Q: What does TASK give for rhombohedral LaO<sub>6</sub>Sr<sub>2</sub>Ta (R-3)?
A: The energy at which optical absorption first reaches 10 per micrometre is 5.736 eV, the reflectance at 589 nm is 10.01 %, the refractive index n (λ = 589 nm) is 1.926, the extinction coefficient at 589 nm is 0.000, the refractive index n (λ = 193 nm) is 2.647 and the extinction coefficient at 193 nm is 0.964.

Task: estimate the DFT (LDA) result for orthorhombic Ca<sub>3</sub>MgS<sub>4</sub> (Cmmm).
Answer: energy at which optical absorption first reaches 10 per micrometre 3.334 eV, reflectance at 589 nm 20.00 %, refractive index n (λ = 589 nm) 2.618, extinction coefficient at 589 nm 0.000, refractive index n (λ = 193 nm) 2.228 and extinction coefficient at 193 nm 1.966

Task: estimate the WC result for tetragonal NaGaTe2 (P-4m2) (at the lattice parameters of AgGaTe2).
Answer: energy at which optical absorption first reaches 10 per micrometre 2.376 eV, reflectance at 589 nm 25.02 %, refractive index n (λ = 589 nm) 2.931, extinction coefficient at 589 nm 0.428, refractive index n (λ = 193 nm) 1.586 and extinction coefficient at 193 nm 2.291

Task: estimate the DFT (r2SCAN) result for orthorhombic AsIrTe (Pca2<sub>1</sub>) (-2.25% uniaxial deformation along [010], cell otherwise fixed).
Answer: energy at which optical absorption first reaches 10 per micrometre 1.992 eV, reflectance at 589 nm 47.23 %, refractive index n (λ = 589 nm) 5.298, extinction coefficient at 589 nm 0.703, refractive index n (λ = 193 nm) 1.690 and extinction coefficient at 193 nm 2.708

Task: estimate the HSEsol result for rhombohedral Cl<sub>3</sub>Si (R-3).
Answer: energy at which optical absorption first reaches 10 per micrometre 6.478 eV, reflectance at 589 nm 6.892 %, refractive index n (λ = 589 nm) 1.712, extinction coefficient at 589 nm 0.000, refractive index n (λ = 193 nm) 2.343 and extinction coefficient at 193 nm 0.068

Task: estimate the DD-r²SCANH result for hexagonal AlGaSe<sub>2</sub> (P-6m2).
Answer: energy at which optical absorption first reaches 10 per micrometre 3.899 eV, reflectance at 589 nm 20.09 %, refractive index n (λ = 589 nm) 2.625, extinction coefficient at 589 nm 0.000, refractive index n (λ = 193 nm) 2.723 and extinction coefficient at 193 nm 2.243

Task: estimate the rev-vdW-DF2 result for monoclinic SbSc<sub>3</sub>Se<sub>2</sub>Te<sub>4</sub> (Pm).
Answer: energy at which optical absorption first reaches 10 per micrometre 1.463 eV, reflectance at 589 nm 46.41 %, refractive index n (λ = 589 nm) 4.168, refractive index n (λ = 193 nm) 1.572 and extinction coefficient at 193 nm 1.661

Q: What does hybrid DFT (HSE06) give for chalcopyrite silver aluminium diselenide (I-42d)?
A: The energy at which optical absorption first reaches 10 per micrometre is 3.907 eV, the reflectance at 589 nm is 18.37 %, the refractive index n (λ = 589 nm) is 2.500, the extinction coefficient at 589 nm is 0.000, the refractive index n (λ = 193 nm) is 2.433 and the extinction coefficient at 193 nm is 1.626.
As measured, it has a refractive index of 2.47 (chalcopyrite).

Task: estimate the B3PW91 result for trigonal CdS<sub>7</sub>SeZn<sub>7</sub> (P3m1).
Answer: energy at which optical absorption first reaches 10 per micrometre 4.218 eV, reflectance at 589 nm 16.79 %, refractive index n (λ = 589 nm) 2.388, extinction coefficient at 589 nm 0.001, refractive index n (λ = 193 nm) 3.009 and extinction coefficient at 193 nm 1.090

Task: estimate the rev-vdW-DF2 result for orthorhombic N (elemental nitrogen) (C222<sub>1</sub>) (under an applied pressure of 1.5 GPa).
Answer: energy at which optical absorption first reaches 10 per micrometre 7.510 eV, reflectance at 589 nm 4.264 %, refractive index n (λ = 589 nm) 1.520, extinction coefficient at 589 nm 0.000, refractive index n (λ = 193 nm) 1.760 and extinction coefficient at 193 nm 0.000
As measured, N2 (solid) at ambient pressure has a refractive index of 1.22 (at 488 nm, 60 K).

Q: What does MN12-SX give for monoclinic BiS<sub>3</sub>Sb<sub>2</sub>ScTe<sub>3</sub> (Pm) (remark: doubtful)?
A: The energy at which optical absorption first reaches 10 per micrometre is 1.724 eV.

Q: What does hybrid DFT (HSE06) give for triclinic NaO<sub>4</sub>S (P-1)?
A: The energy at which optical absorption first reaches 10 per micrometre is 8.001 eV, the reflectance at 589 nm is 4.086 %, the refractive index n (λ = 589 nm) is 1.507, the extinction coefficient at 589 nm is 0.000, the refractive index n (λ = 193 nm) is 1.646 and the extinction coefficient at 193 nm is 0.000.

Task: estimate the rev-vdW-DF2 result for rhombohedral Ge<sub>2</sub>O<sub>6</sub>SnZn (R3).
Answer: energy at which optical absorption first reaches 10 per micrometre 3.254 eV, reflectance at 589 nm 15.12 %, refractive index n (λ = 589 nm) 2.272, extinction coefficient at 589 nm 0.000, refractive index n (λ = 193 nm) 1.770 and extinction coefficient at 193 nm 0.998

Task: estimate the DFT (PBEsol) result for monoclinic CuLi<sub>2</sub>S<sub>4</sub>Sb (Pc) (+2% (001) biaxial strain, out-of-plane dimension fixed).
Answer: energy at which optical absorption first reaches 10 per micrometre 1.423 eV, reflectance at 589 nm 17.23 %, refractive index n (λ = 589 nm) 2.261, extinction coefficient at 589 nm 0.541, refractive index n (λ = 193 nm) 1.799 and extinction coefficient at 193 nm 1.707

Task: estimate the DFT (PBEsol) result for monoclinic Be<sub>2</sub>MgS<sub>3</sub> (Cc).
Answer: energy at which optical absorption first reaches 10 per micrometre 4.627 eV, reflectance at 589 nm 17.50 %, refractive index n (λ = 589 nm) 2.438, extinction coefficient at 589 nm 0.000, refractive index n (λ = 193 nm) 3.324 and extinction coefficient at 193 nm 2.254

Q: What does DFT (PBEsol) give for tetragonal Ca<sub>2</sub>CuInO<sub>3</sub>S (P4/nmm)?
A: The energy at which optical absorption first reaches 10 per micrometre is 2.715 eV, the reflectance at 589 nm is 20.37 %, the refractive index n (λ = 589 nm) is 2.632, the extinction coefficient at 589 nm is 0.173, the refractive index n (λ = 193 nm) is 2.439 and the extinction coefficient at 193 nm is 1.575.

Q: What does DFT (PBEsol) give for orthorhombic BaSiO<sub>3</sub> (barium metasilicate) (P2<sub>1</sub>2<sub>1</sub>2<sub>1</sub>) (biaxial ε<sub>∥</sub> = -2.4%, (001) plane)?
A: The energy at which optical absorption first reaches 10 per micrometre is 6.069 eV, the reflectance at 589 nm is 8.582 %, the refractive index n (λ = 589 nm) is 1.829, the extinction coefficient at 589 nm is 0.000, the refractive index n (λ = 193 nm) is 2.358 and the extinction coefficient at 193 nm is 0.305.
Experimentally, unstrained BaSiO3 (P212121) has a refractive index of 1.67.

Q: What does HSE06+D3(BJ) give for monoclinic RuO<sub>4</sub> (ruthenium tetraoxide) (C2/c)?
A: The energy at which optical absorption first reaches 10 per micrometre is 3.674 eV, the reflectance at 589 nm is 18.22 %, the refractive index n (λ = 589 nm) is 2.490, the extinction coefficient at 589 nm is 0.000, the refractive index n (λ = 193 nm) is 2.797 and the extinction coefficient at 193 nm is 1.351.

Q: What does PBEsol0 give for monoclinic Cl<sub>4</sub>CsK<sub>2</sub>Tl (P2/m) (biaxial ε<sub>∥</sub> = +1%, (010) plane)?
A: The energy at which optical absorption first reaches 10 per micrometre is 5.956 eV, the reflectance at 589 nm is 6.136 %, the refractive index n (λ = 589 nm) is 1.659, the extinction coefficient at 589 nm is 0.000, the refractive index n (λ = 193 nm) is 2.231 and the extinction coefficient at 193 nm is 0.389.

Task: estimate the DFT (r2SCAN) result for thortveitite (scandium pyrosilicate) (under an applied pressure of 10 GPa).
Answer: energy at which optical absorption first reaches 10 per micrometre 5.941 eV, reflectance at 589 nm 8.795 %, refractive index n (λ = 589 nm) 1.843, extinction coefficient at 589 nm 0.000, refractive index n (λ = 193 nm) 2.379 and extinction coefficient at 193 nm 0.382
When Sc2Si2O7 (thortveitite, C2/m) at ambient pressure is measured, the refractive index is 1.809 (single crystal, at 589 nm, greatest principal value).

Q: What does hybrid DFT (HSE06) give for tetragonal Bi<sub>2</sub>Ca<sub>5</sub>O<sub>2</sub> (P4/mmm)?
A: The energy at which optical absorption first reaches 10 per micrometre is 2.267 eV, the reflectance at 589 nm is 27.19 %, the refractive index n (λ = 589 nm) is 3.140, the extinction coefficient at 589 nm is 0.333, the refractive index n (λ = 193 nm) is 0.979 and the extinction coefficient at 193 nm is 1.829.

Q: What does DFT (r2SCAN) give for trigonal GeO<sub>6</sub>TaY (P312) (biaxial ε<sub>∥</sub> = -2%, (0001) plane)?
A: The energy at which optical absorption first reaches 10 per micrometre is 4.902 eV, the reflectance at 589 nm is 12.40 %, the refractive index n (λ = 589 nm) is 2.087, the extinction coefficient at 589 nm is 0.000, the refractive index n (λ = 193 nm) is 2.067 and the extinction coefficient at 193 nm is 0.770.

Task: estimate the hybrid DFT (HSE06) result for rhombohedral BiKO<sub>6</sub>Ti<sub>2</sub> (R3).
Answer: energy at which optical absorption first reaches 10 per micrometre 4.599 eV, reflectance at 589 nm 15.28 %, refractive index n (λ = 589 nm) 2.283, extinction coefficient at 589 nm 0.000, refractive index n (λ = 193 nm) 2.344 and extinction coefficient at 193 nm 1.579

Task: estimate the HSE12 result for rhombohedral Au<sub>3</sub>CsNa<sub>2</sub>Sb<sub>2</sub> (R-3m).
Answer: energy at which optical absorption first reaches 10 per micrometre 1.679 eV, reflectance at 589 nm 43.40 %, refractive index n (λ = 589 nm) 4.305, extinction coefficient at 589 nm 1.510, refractive index n (λ = 193 nm) 1.170 and extinction coefficient at 193 nm 1.437

Q: What does DFT (r2SCAN) give for NaLiRaSnS4 (I-4)?
A: The energy at which optical absorption first reaches 10 per micrometre is 3.592 eV, the reflectance at 589 nm is 15.51 %, the refractive index n (λ = 589 nm) is 2.300, the extinction coefficient at 589 nm is 0.000, the refractive index n (λ = 193 nm) is 2.190 and the extinction coefficient at 193 nm is 1.603.

Task: estimate the TASK result for hexagonal CeNiPb (P6<sub>3</sub>/mmc) (remark: doubtful: so small a gap may close between the k-points).
Answer: energy at which optical absorption first reaches 10 per micrometre 0.277 eV, reflectance at 589 nm 48.78 %, refractive index n (λ = 589 nm) 2.960, extinction coefficient at 589 nm 2.727, refractive index n (λ = 193 nm) 1.684 and extinction coefficient at 193 nm 2.566

Q: What does mBJ give for KTlC2O6 (R-3)?
A: The energy at which optical absorption first reaches 10 per micrometre is 4.476 eV, the reflectance at 589 nm is 5.973 %, the refractive index n (λ = 589 nm) is 1.647, the extinction coefficient at 589 nm is 0.000, the refractive index n (λ = 193 nm) is 1.610 and the extinction coefficient at 193 nm is 0.641.

Q: What does hybrid DFT (HSE06) give for monoclinic HgO<sub>7</sub>V<sub>2</sub>Zn (C2/m) (ordering with C2 symmetry, 67% of pairs unlike)?
A: The energy at which optical absorption first reaches 10 per micrometre is 3.798 eV, the reflectance at 589 nm is 15.27 %, the refractive index n (λ = 589 nm) is 2.283, the extinction coefficient at 589 nm is 0.000, the refractive index n (λ = 193 nm) is 2.267 and the extinction coefficient at 193 nm is 1.107.

Q: What does B3PW91 give for trigonal MgS<sub>7</sub>SeZn<sub>7</sub> (P3m1) (in the unit cell of CdZn<sub>7</sub>S<sub>7</sub>Se)?
A: The energy at which optical absorption first reaches 10 per micrometre is 4.692 eV, the reflectance at 589 nm is 15.52 %, the refractive index n (λ = 589 nm) is 2.300, the extinction coefficient at 589 nm is 0.000, the refractive index n (λ = 193 nm) is 2.945 and the extinction coefficient at 193 nm is 0.963.

Q: What does hybrid DFT (HSE06) give for tetragonal BiFPbSe<sub>2</sub> (P4/nmm)?
A: The energy at which optical absorption first reaches 10 per micrometre is 1.558 eV, the reflectance at 589 nm is 39.04 %, the refractive index n (λ = 589 nm) is 3.685, the extinction coefficient at 589 nm is 1.493, the refractive index n (λ = 193 nm) is 1.499 and the extinction coefficient at 193 nm is 2.003.

Q: What does DFT (r2SCAN) give for monoclinic As<sub>3</sub>Ga<sub>7</sub>P<sub>2</sub>Sb<sub>2</sub> (Cm) (under an applied pressure of 2 GPa)?
A: The energy at which optical absorption first reaches 10 per micrometre is 2.188 eV, the reflectance at 589 nm is 37.67 %, the refractive index n (λ = 589 nm) is 4.142, the extinction coefficient at 589 nm is 0.375, the refractive index n (λ = 193 nm) is 1.246 and the extinction coefficient at 193 nm is 2.715.

Q: What does revTPSS give for pyrochlore Bi2Sn2O7 (Fd-3m) (+2% uniaxial strain along [110])?
A: The energy at which optical absorption first reaches 10 per micrometre is 3.513 eV, the reflectance at 589 nm is 19.57 %, the refractive index n (λ = 589 nm) is 2.587, the extinction coefficient at 589 nm is 0.000, the refractive index n (λ = 193 nm) is 1.769 and the extinction coefficient at 193 nm is 1.892.